Simulation summary

H<sub>3</sub>O⁺-mediated Si–N hydrolysis in the SiN_x cluster model Si(NHSiH<sub>3</sub>)(NH<sub>2</sub>)<sub>2</sub>-NHSiH<sub>3</sub> in aqueous acid, microsolvated by 3 extra waters, 1 mol/L etchant, associative route by ωB97M-V/SMD//B3LYP-D4 (remark: this method missed its lab check) → electronic energy of the reactant complex relative to the separated reactants -86.0 kJ/mol, electronic energy of the first transition state relative to the separated reactants (Si-O forms) -78.7 kJ/mol, electronic energy of the first intermediate relative to the separated reactants (adduct) -89.3 kJ/mol, electronic energy of the second transition state relative to the separated reactants (3 H transfers) -71.7 kJ/mol, electronic energy of the second intermediate relative to the separated reactants (adduct) -144.8 kJ/mol, electronic energy of the third transition state relative to the separated reactants (3 H transfers) -77.8 kJ/mol
SiF<sub>2</sub>N(CH<sub>3</sub>)<sub>2</sub>* on NiSi(010) (Ni/Si termination, cell with b < a < c) by r2SCAN+rVV10//rev-vdW-DF2 (remark: the same calculation in rev-vdW-DF2 missed its lab check) → formation energy (against CH4(g), NH3(g), SiH4(g), HF(g) and H2(g)) -2.90 eV
amorphous In-Ga-Zn oxide (In:Ga:Zn = 1:1:2), In atom (with a share of the trapped electrons; neighbours O at 2.10, 2.21, 2.22 and 2.64 Å; nearest metal Zn at 2.60 Å; 1.75 Å from the defect) at an O vacancy holding one H (charge -1; as H on metal; the missing O was bonded to 2 Ga and 1 Zn; nearest metals In at 1.8 Å, Zn at 2.1 Å, Ga at 2.7 Å, In at 3.0 Å and Ga at 3.1 Å) by r²SCAN (remark: a learned potential made the glass; it may ionize in a larger cell; metals trap two of the electrons, and in HSE06 such forms are almost never as stable as charge +1) → gain of s electrons in the atom's sphere (relative to the same atom without the defect) 0.21
interstitial Cu in amorphous As<sub>2</sub>Se<sub>3</sub>, charge state 0, averaged over cells by r²SCAN (remark: not checked against measurements; a learned potential made the glass; charge or spin leaves the guest in some cells; the guest binds to a flaw of the glass in some cells) → barrier to migrate 10 Å from its lowest site 0.80 eV